HSE06 hybrid DFT predicts that Pt substituting for Ge in ZnGeO3 (Pnma) (1 in 8) has a substitution energy E$_{sub}$ of 3.71 eV. HSE06 hybrid DFT predicts that In substituting for Mg (next to 6 Mg and 8 Y) in Mg3Y4Ga (P4/mmm) (1 in 12) has a substitution energy E$_{sub}$ of -1.26 eV. PET-OMAD-S (machine-learned potential) gives Mo substituting for Si in Ta2Si (I4/mcm) (1 in 8) a substitution energy E$_{sub}$ of 2.78 eV. GGA-PBEsol gives Ga substituting for Al in MnIr3Al2 (P4/mmm) (1 in 8) a substitution energy E$_{sub}$ of 1.03 eV. AM05 predicts that substitutional aluminum on the zinc site (AlZn) in ordered Cd$_{0.5}$Zn$_{0.5}$S (No. 119) (1 of 8 replaced) (remark: doubtful: it includes the strain energy of another functional's geometry) has a substitution energy E$_{sub}$ of 0.71 eV. PET-OMat-S (machine-learned potential) predicts that substitutional iron on the cobalt site (FeCo) in YCoGa$_{5}$ (No. 123) (1 of 4 replaced) has a substitution energy E$_{sub}$ of 0.37 eV. r²SCAN+SOC gives substitutional bismuth on the tin site (BiSn) in Cu$_{2}$Sn (No. 129) (1 of 8 replaced) (remark: doubtful) a substitution energy E$_{sub}$ of 0.61 eV. GGA-PBEsol gives substitutional sodium on the zirconium site (NaZr) (site 1 of 2) in ordered Hf$_{0.5}$Zr$_{0.375}$Ti$_{0.125}$ (No. 31) (1 of 12 replaced) a substitution energy E$_{sub}$ of 1.98 eV. PET-OMat-S (machine-learned potential) predicts that substitutional platinum on the gold site (PtAu) in Nb$_{6}$RhAu (No. 200) (1 of 4 replaced) has a substitution energy E$_{sub}$ of -1.45 eV. HSE06 hybrid DFT predicts that substitutional indium on the silicon site (InSi) (4-fold site) in SnSi$_{3}$CGe$_{3}$ (No. 38) (1 of 12 replaced) (remark: doubtful: it includes the strain energy of another functional's geometry) has a substitution energy E$_{sub}$ of -1.15 eV. r²SCAN+rVV10 gives substitutional nickel on the aluminum site (NiAl) in sodalite-type Ca$_{4}$Al$_{6}$O$_{13}$ (1 of 12 replaced) a substitution energy E$_{sub}$ of 6.72 eV. r2SCAN meta-GGA gives substitutional silver on the copper site (AgCu) in YScCu$_{2}$O$_{4}$ (No. 164) (1 of 8 replaced) (remark: doubtful: it includes the strain energy of another functional's geometry) a substitution energy E$_{sub}$ of 0.52 eV.